Calculated properties

Crystal, Symmetry, System, Functional, Result, measured
Tl₂V₂HBr₅, Cm, -, r2SCAN+U+rVV10, mass density 5.74 g/cc, -
Ba₄AgCu₂InO₈, I4/mmm, -, r2SCAN, highest magnetic moment on any atom 0.42 μB; net magnetization 0.00 T; energy by which FM order is favored over the best competing order -51 meV per magnetic atom, -
rubidium sesquioxide, R3c, -, r2SCAN, ΔEf -1.02 eV per atom, Rb2O3 (I-43d): formation enthalpy -527 kJ/mol (298.15 K)
K₂CuNbSe₄, Fddd, -, r2SCAN+rVV10, mass density 4.02 g/cc; formation energy with respect to competing phases -5 meV/atom; cohesion energy 4.03 eV per atom, -
double perovskite cesium sodium yttrium chloride, -, -, PBE, mass density 3.03 g/cc; formation energy with respect to competing phases -19 meV/atom; cohesion energy 3.72 eV per atom, -
antimony pentafluoride, P6₃/mmc, -, r2SCAN+rVV10, magnetic moment 0.00 μ_B/atom, -
Ca₂CN, C2/m, -, DD-RSH-CAM, calculated energy by which the lowest direct gap exceeds the band gap with the DD-RSH-CAM functional 0.00 eV, -
FeBrF₂, P4₂/mnm, -, r2SCAN+U, mass density 4.40 g/cc; formation energy with respect to competing phases 66 meV/atom, -
Ba₂CuPdO₄, Pmmm, -, r2SCAN, ΔEf -1.77 eV per atom, -
TcP₂O₇, Pa3̄, -, HSE06, calculated Eg^dir 3.37 eV, -
La₂CCl₂, P3̄m1, spin-unpolarized, PBE, ΔEf -1.40 eV per atom, -
Na₅Fe₂O₈, Cmm2, -, r2SCAN+U, ΔEf -1.38 eV per atom, -